DFT (r2SCAN) predicts that moissanite-6H (silicon carbide) (under 2.5 GPa pressure) has a lowest Γ-point phonon frequency excluding acoustic modes (imaginary reported as negative) of 147.6 1/cm, an average lattice thermal conductivity at 300 K of 380.9 W/m·K, a phonon thermal conductivity perpendicular to the c-axis at 300 K of 430.7 W/m·K, a c-axis κ_lat at 300 K of 281.3 W/m·K and an isotopically pure lattice thermal conductivity κ_pure at 300 K, averaged over x, y and z of 433.1 W/m·K. Experimentally, SiC (6H, P63mc) at ambient pressure has a thermal conductivity of 4.9 W/(cm K) (300 K), a thermal conductivity of 490 W/(m K) (single crystal, in the basal plane, 300 K, high purity) and a thermal conductivity of 273 W/(m K) (single crystal, along c, 300 K, semi-insulating).
DFT-PBEsol predicts that tetragonal PdRuSc₂ [P4/mmm, No. 123] has a lowest Γ-point phonon frequency excluding acoustic modes (imaginary reported as negative) of 130.5 1/cm, a phonon-limited in-plane resistivity ρab at 300 K of 7.604 μΩ-cm, a 300 K lattice-scattering resistivity along c of 3.951 μΩ-cm, an electron-phonon coupling constant λ of 0.086 and a mean free path of electrons at 300 K of 36.47 nm.
r2SCAN+D3(BJ) gives triclinic AlBr₂Cl [P1, No. 1] an E_f of -1.58 eV per atom.
TPSSh gives tetragonal As₄BeCdSi₂ [I-4, No. 82] (under uniaxial strain of -2.25% in the [001] direction) a calculated VBM–CBM gap of 1.72 eV.
hybrid DFT (HSE06) predicts that rhombohedral Cd₇S₂Se₂Te₃ [R3m, No. 160] (lattice fixed to that of Hg₇S₂Se₂Te₃) has a calculated smallest direct gap of 0.830 eV.
DFT-PBEsol predicts that Zr4Si2CN [P-3m1] (-2.25% biaxial strain in the (0001) plane, other dimensions held) has a calculated VBM–CBM gap of 0.00 eV.
HSE06+D3(BJ) predicts that triclinic Br₃ClS₄Ti₂ [P1, No. 1] (remark: without LO-TO splitting) has a highest-frequency Γ mode without LO–TO splitting of 617 1/cm.
MS2 gives tetragonal PdRu₅Si₄ [P4/mmm, No. 123] (remark: doubtful: it includes the strain energy of another functional's geometry) an E_f of -0.39 eV per atom.